Y5O4(TeO3)2Cl3 (space group C2/m) by r²SCAN → nearest neighbours (Te–O) 1.82 Å, nearest neighbours (Y–O) 2.14 Å, nearest neighbours (Y–Cl) 2.86 Å